Calculated properties

formula, space group, theory, result
Sc5CaS6, No. 12, r2SCAN, "electrons per atom (filled shells, Sc 3d) 2.0; electrons per atom (filled shells, S 3p) 4.9; band centre from the Fermi level (filled shells, S 3p) -5.47 eV"
PdAgK2F6, No. 225, r2SCAN, "electrons per atom (filled shells, K 3p) 6.0; band centre from the Fermi level (filled shells, K 3p) -13.17 eV; electrons per atom (filled shells, Ag 4d) 9.6; band centre from the Fermi level (filled shells, Ag 4d) -2.49 eV; electrons per atom (filled shells, Pd 4d) 8.1; band centre from the Fermi level (filled shells, Pd 4d) -3.10 eV"